With ωB97M-V//r²SCAN+rVV10, we obtain for EtI adsorbed on amorphous SiO2 with 2.1 OSiMe3 and 2.1 OH per nm² (adsorbed as the whole molecule, 0.69 per square nanometre) (remark: not checked against measurements; distant slab atoms move, so it may depend on the cell's size; one small patch, and a learned potential made the glass; the surface is metastable, as it has a lower form) an E_slab+ads − E_slab − E_ads,free of -0.53 eV.

With PBE0-D3(BJ)//ωB97X-D3(BJ), we obtain for the gas-phase ion-pair formation e⁻ + SiBr2I → SiBrI⁺ + Br⁻ + e⁻ (remark: not checked against measurements) a thermodynamic threshold energy at 0 K of 7.97 eV.

Calculations on a C dangling bond (backed by three Si, a C adatom over a second-layer C) near the interface of SiO2 on the polar faces of 4H-SiC (0.5 Å into the amorphous SiO2 from interface 1, the Si face, (0001), of 4H-SiC against SiO2, total charge 0, reaction: C• + H2 → C-H + H) with RPBE (remark: one path at one site in one model; the released atom ends up bonded, not free; the same calculation in HSE06 missed its lab check) yield a forward activation energy of 0.52 eV, an E_a,rev of 2.37 eV and an E_FS − E_IS of -1.85 eV.

With r²SCAN+rVV10, we obtain for one CO2 molecule in PSG with a 1:8 P:Si atomic ratio (modeled as Si₃₂P₄O₇₄) (energetically preferred site in one glass model, centered 2.78 Å from the nearest atom of the unperturbed network, closest approach C–O at 2.82 Å, guest at rest) (remark: the glass is a bond-switching model) an atoms-in-molecules (AIM) net molecular charge of -0.01 e, a max. bond length (molecule) of 1.170 Å, a maximum displacement magnitude among the glass matrix atoms of 0.06 Å and a distortion energy of the glass matrix of 0.01 eV.

With rev-vdW-DF2, we obtain for SiCl₃CH₃(ads) on Si-terminated MoSi₂(112), tetragonal phase a change in zero-point energy upon adsorption of 0.01 eV, a net QTAIM charge on the adsorbate of -0.03 e, a Δφ on adsorption at 1.24 nm² per adsorbate of 0.03 eV and an upper end of the adsorbate's harmonic vibrational spectrum of 3033 1/cm.

With rev-vdW-DF2 on r²SCAN+rVV10 geometries, we obtain for 1T-TiS₂ monolayer, free-standing, with one top-side S point vacancy and one Rh atom (remark: not checked against measurements; a trap on the path costs more to leave) a permeation barrier through the sheet from the upper side, relative to the adsorption site where the atom lands of 0.72 eV and an E_b(bottom→top) through the sheet, referenced to the landing site of 1.35 eV.

Calculations on BCl₃ adsorbed at a hydroxylated wurtzite ZnO(0001) surface bearing 5.6 OH in bridging sites per nm² (coverage 0.92 per nm², reacted: split into BCl (on O) and 2 × Cl (on Zn), 2 B-Cl bonds opened) with r²SCAN+rVV10 (remark: not checked against measurements; the slab has an unscreened polarization field; other products may be lower) yield a reactive chemisorption energy, gas-phase reference (negative = exothermic) of -5.19 eV.

Calculations on interstitial F next to interstitial H in monoclinic HfO2 (P21/c) (net spin 1 μB at charge -1 and 0 μB at charge -2, in a metastable form at charge -1) with r2SCAN (remark: one charge is never the lowest (negative U); the pair isn't bound at some charges; from an extrapolated curve; such barriers missed their lab check, and real ones can be far lower) yield an electron capture barrier E_b (classical, CCD, initial charge state q = -1) of 0.03 eV.

Calculations on a Si dangling bond (backed by two N and one O) with added H near the interface of Si4O5N2 on Si(001) (in the amorphous Si₄O₅N₂, 1.9 Å away from interface 1) with HSE06 (remark: one site in one model; a lower structure may be missing; not checked against measurements) yield an energy gain on capture of a free H atom (positive if bound) without change of the charge state 0 of 4.09 eV, an energy gained on binding a free hydrogen atom when the Fermi level lies at the valence band maximum of silicon of 2.96 eV, a binding energy E_b with respect to a free H atom (E_F at Si mid-gap, E_b > 0 if bound) of 3.52 eV and a dissociation energy to release a free H atom with the Fermi level at the CBM of Si (positive if bound) of 4.08 eV.

With r2SCAN, we obtain for magnesium on an indium site at a coherent twin boundary (CTB) on (111) in As1 In1 (F4̄3m, cubic) (twinned by rotation, not reflection, net charge -1) a Bader charge on Mg at the site closest to the fault plane of 1.60 e, a nearest-neighbor distance of Mg on the site nearest the fault plane of 2.601 Å, a Bader charge on Mg in the bulk-like region far from the fault of 1.60 e and a d_NN(Mg) far from the fault of 2.599 Å.

With RPBE + a wind-force scattering model, we obtain for a single Ru self-diffusion hop by the vacancy mechanism in Ru2 Si1 (Pnma, orthorhombic) (diffusion step of 2.69 Å between crystallographically equivalent Ru sites on 4c, each with Si as closest atom at 2.45 Å, displacement -0.5, 0, -0.08 in lattice coordinates) (remark: the same calculation in r2SCAN missed its lab check; its sign is often wrong in transition metals) a wind effective valence times resistivity, K, with the current parallel to the atomic jump (negative sign for a wind force along the electron flow) of 374 micro-ohm cm.

Calculations on gaseous GeOF2 (name: difluorooxogermanium) with ωB97X-D3(BJ) yield a harmonic frequency 1 of 6 (lowest to highest) of 232 1/cm, a harmonic frequency 2 of 6 (lowest to highest) of 234 1/cm, a harmonic frequency 3 of 6 (lowest to highest) of 266 1/cm, a harmonic frequency 4 of 6 (lowest to highest) of 745 1/cm, a harmonic frequency 5 of 6 (lowest to highest) of 760 1/cm and a harmonic frequency 6 of 6 (lowest to highest) of 1032 1/cm.

Calculations on Ni(iPr-dad)2 adsorbed on Al/Ni-terminated NiAl(110) (iPr-dad: 1,4-diisopropyl-1,4-diazabutadiene) with detailed balance with unit sticking on optB88-vdW//rev-vdW-DF2 (remark: the same calculation in rev-vdW-DF2 missed its lab check on binding energies) yield a log10 of the desorption rate constant in s⁻¹ at 200 °C of 4.4, a log10 of the desorption rate constant in s⁻¹ at 300 °C of 6.8 and a log10 of the desorption rate constant in s⁻¹ at 400 °C of 8.5.

With a mean-field microkinetic model on optB88-vdW//rev-vdW-DF2 (worse than guessing on published processes), we obtain for thermal atomic layer deposition of iridium on the Ir(111) surface from Ir(EtCp)(cod) followed by O₃ (doses: 10 Pa for 2 s then 100 Pa for 10 s, with 5 s purges, cod: 1,5-cyclooctadiene) (remark: this model missed its lab check; the model has no sink for the precursor's carbon, so any that stays limits growth; saturation is unsure, as dense layers rebuild the surface; etching; that may be false, as this functional puts deposition too far uphill; the outcome rests on a by-product's vapour pressure, which is very unsure; etching may be this functional's error) a net Ir GPC at 400 °C of -0.69 atoms/nm².

With optB88-vdW//r²SCAN+rVV10, we obtain for the reaction [C2H3O2]* + MoCp2H2 → H* + [C2H3O2]MoH(C5H5)2* (MoCp2H2 = bis(cyclopentadienyl)dihydridomolybdenum) at a full inhibitor layer of acetic acid (bound by AcOH + OH* → C2H3O2* + H2O; 5.4 per nm²), less one molecule per cell, on a-Al₂O₃ (7.2 OH/nm²) (A = 1.11 nm² per cell) (remark: not checked against measurements; one patch of a glass that a learned potential made; the reference layer relaxed to a lower form; the slab has a lower form) a ΔE, separated reactants → adsorbed products of 0.84 eV.

With DD-PBE0 on HSE06 geometries, we obtain for vanadium (V, which isn't a vacancy) on Ga's site in InGaZnO4 (P2/m) (Ga and Zn ordered in rows, charge +1, spin 1/2, about Cs symmetry, nucleus: In with 6 O at 2.14 to 2.22 Å, 3.63 Å from the atom with the most spin, mean of 2 alike) (remark: the sign means little, as η is near 1) an e²Qq/h of ¹¹⁵In of 149 MHz.

Calculations on antipolar Pbca-HfO₂ with 3.12% of the host cations replaced by barium and 1.56% of the oxygen sites left vacant to compensate (on a (111) polar-phase template at -1% epitaxial strain, in its own energetically favored orientation, one Hf₃₁BaO₆₃ quasirandom configuration) with r²SCAN+rVV10 (remark: not checked against measurements) yield a smallest pseudocubic lattice constant of 4.987 Å, an intermediate-length cell edge in the pseudocubic setting of 5.063 Å and a long-axis lattice parameter of the pseudocubic cell of 5.227 Å.

With HSE06, we obtain for Al on Si's site next to interstitial H in Si2N2O (Cmc21) (charge -1, spin 1/2, about C1 symmetry, nucleus: H with 2 O at 2.39 to 2.46 Å and 2 N at 2.46 to 2.55 Å, part of the defect and with the most spin) (remark: this charge is never the stable one) an isotropic ¹H HFCC a_iso of 1409 MHz, a T(¹H) (A∥ = A_iso + 2T) of -0.90 MHz, a site spin magnetisation (Voronoi-cell integration) of 0.848 electrons and a PAW-sphere s spin population of the atom of 0.377 electrons.

With LAK on r²SCAN geometries, we obtain for an O atom (neighbours Ga at 1.85 Å (which has 4 O), Ga at 1.87 Å (4 O), Zn at 1.97 Å (5 O); 2.51 Å from the defect) at interstitial H (charge -1; as H on metal; nearest metals Ga at 1.6 Å, Zn at 2.5 Å, Ga at 2.7 Å, In at 2.9 Å and In at 3.3 Å) in amorphous In-Ga-Zn oxide (In:Ga:Zn = 1:4:1) (remark: such values missed their lab check; a learned potential made the glass; usually not the lowest form at this charge) a ¹⁷O quadrupole coupling C_Q (eQV_zz/h) of 5.29 MHz and an asymmetry η_Q of the quadrupole coupling tensor of 0.37.

With LDA, we obtain for polar orthorhombic ZrO₂ (space group 29) with cation-site Zn at 6.25% and compensating O vacancies on 3.12% of the O sublattice (stress-free, Zr₃₀Zn₂O₆₂ SQS supercell, one configuration) (remark: not checked against measurements) a cell length a of 5.184 Å, a b-axis lattice parameter of 5.020 Å and a unit-cell dimension along the c axis of 5.047 Å.

With r²SCAN+rVV10, we obtain for the reaction Sb (second layer) + Si (top layer) → Sb (top layer) + Si (second layer) (direct exchange between the top two layers; the two bonded atoms swap places directly, with no adatom or vacancy to help) on clean Si(001)-(2×1) (A = 2.36 nm² per surface cell) (remark: not checked against measurements; a bare dimer is flat rather than buckled in some state; its electronic state is in doubt) an E_a of 0.83 eV and an E_a,rev of 2.06 eV.

Calculations on a parallel bilayer of HfS2 on H-MoTe2 in AbA AbC stacking (anion positions in capital letters, lowest plane first, strained to remove the lattice mismatch) with rev-vdW-DF2 (remark: not checked against measurements; rough, as the gap is nearly or fully closed) yield a ΔV (top vacuum − bottom vacuum) of -342.4 mV.

With rev-vdW-DF2, we obtain for Br in place of one Co atom in the top plane of the ferromagnetic Co(0001) surface (Br does not stay on-site when relaxed) a vertical position of Br above the clean surface's outermost atoms of 1.54 Å, an off-center displacement of Br of 1.68 Å, a shortest Br–Co distance of 2.41 Å, a q_Bader(Br) of -0.42 e, a change in the slab's magnetic moment of -1.1 μB and a largest shift in a host atom's position of 0.08 Å.

With optB86b-vdW on r²SCAN geometries, we obtain for a substitutional iron dopant (Fe_Cu) in Cu (Fm3̄m, cubic) (remark: not checked against measurements) an impurity formation energy of Fe with μ_Fe = E_bulk(Fe) of 0.83 eV.

With r²SCAN+rVV10, we obtain for wurtzite Al₀.₆₇Sc₀.₃₃N with 16.7% In on the cation sublattice (stress-free, single Al₂₄Sc₁₆In₈N₄₈ special quasirandom structure, collective polarization reversal through the hexagonal-BN-like intermediate) a V_TS per cation of 23.49 Å^3, an axial ratio c/a of the saddle-point configuration of 1.274 and a calculated energy gap (at the transition state) of 2.18 eV.

With harmonic transition-state theory on r²SCAN+rVV10//rev-vdW-DF2, we obtain for AlH₃* + ScI₃* -> AlH₃I* + ScI₂* on Al/Sc-terminated Al₃Sc (111) (remark: the same calculation in rev-vdW-DF2 missed its lab check on barriers; the barrier may be too low, as DFT didn't follow the whole path) a log10 of the forward rate constant in site⁻¹ s⁻¹ at 200 °C and unit coverages of -3.7, a log10 of the forward rate constant in site⁻¹ s⁻¹ at 300 °C and unit coverages of -1.0 and a log10 of the forward rate constant in site⁻¹ s⁻¹ at 400 °C and unit coverages of 1.0.

Calculations on the reaction Ge2H6(g) → GeH3* + GeH3* (dissociative adsorption) at two bonded surface atoms (bare Ge and bare Ge) on otherwise H-passivated Ge(110) surface (A = 1.36 nm² per surface cell) with transition-state theory on RPBE//r²SCAN+rVV10 (remark: r2SCAN+rVV10 missed its lab check on barriers) yield a log10 r (r in s⁻¹ per free site), from the gas phase at 1 Torr and 300 °C of -8.5, a log10 r (r in s⁻¹ per free site), from the gas phase at 1 Torr and 400 °C of -7.0 and a log10 r (r in s⁻¹ per free site), from the gas phase at 1 Torr and 500 °C of -5.9.

Calculations on a zb-GaN supercell whose cation sublattice is 2.08% magnesium and whose anion sublattice is 2.08% oxygen (stress-free, Ga₄₇MgN₄₇O SQS supercell, one configuration) with r²SCAN+rVV10 (remark: not checked against measurements) yield a relative energy (wurtzite phase = 0) of 15.4 meV per formula unit.

With rev-vdW-DF2, we obtain for SiHCl₂ adsorbed on the N(CH₃)₂-precovered, Si-terminated C54-TiSi₂(111) surface (3.7 N(CH₃)₂/nm²) (in-plane cell area 1.36 nm²) (remark: this method missed its lab check on clean surfaces; the layer rearranges into a higher form than its reference, and a lower one may exist) a formation energy taking HCl(g), SiH₄(g) and H₂(g) as reference states of -1.99 eV and a coverage-induced change in adsorption energy from the clean surface (positive if weaker) of 0.30 eV.

Calculations on cyclo-CCCHCHCCHCHCH adsorbed on Rh(111) with rev-vdW-DF2 yield a shortest C–Rh bond length between adsorbate and surface of 1.99 Å and a longest C–C bond in the adsorbed species of 1.48 Å.

Calculations on D513 Cu2Al3(11-20) with a flat, clean surface (lateral cell area of 142 Å²) with r2SCAN (remark: not checked against measurements) yield a fraction of reflected electrons with conserved in-plane wavevector of 1 and a R_inter (fraction of electrons reflected into another band) of 0.07.

Calculations on a two-atom system of uncharged He and Lu in free space (lowest-energy state found, classical scattering from the repulsive branch, as a function of c.m. collision energy) with scalar-relativistic LDA (remark: not checked against measurements) yield a diffusion cross-section Q⁽¹⁾ at E = 100 eV of 1.70 Å², a diffusion cross-section Q⁽¹⁾ at E = 300 eV of 0.877 Å², a diffusion cross-section Q⁽¹⁾ at E = 1000 eV of 0.377 Å² and a diffusion cross-section Q⁽¹⁾ at E = 3000 eV of 0.153 Å².